Computed values

| compound | system | functional | remark | result |
|---|---|---|---|---|
| the reaction CH3CH2C(O)CCCHCHC* → CH3CH2C(C)O* + CCHCHC* on Mo(321) | - | optB88-vdW//rev-vdW-DF2 | not checked against measurements | Δ_rE for separately adsorbed species -0.50 eV |
| NH(a) + O(a) → OH(a) + N(a) on Ru(0001) | - | RPBE//rev-vdW-DF2 | not checked against measurements | Δ_rE for separately adsorbed species 0.51 eV |
| low-density amorphous form of SiO2 | reaction Si-O + H2O → Si-OH + H-O of one molecule with one Si-O bond, 3 typical bonds, averaged | PBE0-D3(BJ) on r²SCAN+rVV10 geometries | the same calculation in r2SCAN+rVV10 missed its lab check on reaction energies; the glass is a bond-switching model | energy of reaction from the separated gas molecule and glass, negative when energetically favored 0.41 eV |
| CH2NH2(ads) → CH2NH(ads) + H(ads) on the Cu(111) surface | - | r²SCAN+rVV10//rev-vdW-DF2 | not checked against measurements | Δ_rE for separately adsorbed species 0.10 eV |